ZnNiV [No. 44]; PBE; density of states at the Fermi level: 0.884 states/eV per atom; mean Fermi velocity: 2.160 10⁵ m/s
Mg5Hg2SeTe6 [Imm2]; r2SCAN; calculated band gap: 1.63 eV
ReMo₂NbS₈ [No. 187]; PBE+D3(BJ); magnetic moment: 0.03 μB per atom
In2PAs [Pm], Pm order with 44% unlike pairs; PBEsol; volume: 26.6 Å³ per atom
ordered In₀.₂₅Ga₀.₇₅S [No. 156], +3% [11̄00] uniaxial strain, lateral dimensions fixed; LDA; energy relative to the unstrained cell: 6.291 meV/atom; uniaxial stress, positive in tension: 3.032 GPa
HfTiN2 [P-3m1]; SevenNet-0 (machine-learned potential); lowest optical phonon at the zone centre (negative if imaginary): 88.93 cm⁻¹
silver carbonate [No. 11], +3.6% shear, axes [100] and [010]; rSCAN (remark: doubtful); hole mass (harmonic mean over directions): 1.151 m_e
iron palladium [No. 221]; PBE (remark: not the ground state); formation energy: 0.05 eV per atom
Hg₄CsAs₃ [No. 123]; PBEsol; calculated band gap: 0.00 eV
MnGeO4 [Cmmm]; SevenNet-l3i5 (machine-learned potential) (remark: not the ground state; without LO-TO splitting); highest zone-center phonon: 737 cm⁻¹
ordered AlP₀.₇₅As₀.₂₅ [No. 8]; PBEsol; lowest optical phonon at the zone centre (negative if imaginary): 86.58 cm⁻¹; mean electronic relative permittivity: 8.598; long-wavelength refractive index (mean over directions): 2.932
Co₃Fe₅ [No. 12], under biaxial strain of -1.2% in the (001) plane; MEAM (force field); energy relative to the unstrained cell: 3.627 meV/atom; mean in-plane stress, positive in tension: -4.240 GPa
Cs2Se [P63/mmc], at 0.5 GPa; PBE; electron effective mass: 0.27 electron masses
TiHfPb₂O₆ [No. 25]; PBE; density: 8.785 g/cm³; mean distance to the nearest neighbour: 2.054 Å; lattice constant a: 4.054 Å; lattice constant b: 8.011 Å; lattice constant c: 4.288 Å
Ni₅PtFeMn [No. 47]; MACE-MPA-0 (machine-learned potential); shear modulus (Hill average): 99.16 GPa; Young's modulus (Hill average): 255.6 GPa; Poisson's ratio (Hill average): 0.289; longitudinal speed of sound in a polycrystal: 5.680 km/s; transverse speed of sound in a polycrystal: 3.095 km/s; elastic Debye temperature: 448.7 K
cesium metaarsenite [No. 194]; PBEsol; volume: 16.4 Å³ per atom
chalcopyrite silver aluminum telluride; PBEsol; hole mass (harmonic mean over directions): 0.225 m_e
Al₃GaPSb₃ [No. 8]; HSE06@PBE; calculated band gap: 1.02 eV
ScB₇N₈ [No. 35]; rev-vdW-DF2; formation energy: -1.02 eV per atom
Cs2ZrBr3I3 [R3m]; r2SCAN; formation energy: -1.84 eV per atom
ordered In₀.₆₂₅Al₀.₃₇₅N [No. 12], under biaxial strain of -0.5% in the (010) plane; HSE06@PBE; calculated smallest direct gap: 2.439 eV
NiMnCl₂I₂ [No. 8], under uniaxial strain of +2.4% in the [001] direction; rev-vdW-DF2; magnetic moment: 1.16 μB per atom
SnHfS₄ [No. 164]; PBE+D3(BJ); calculated smallest direct gap: 1.618 eV
Sn₂InCuAg₄ [No. 6]; PBEsol; volume: 19.6 Å³ per atom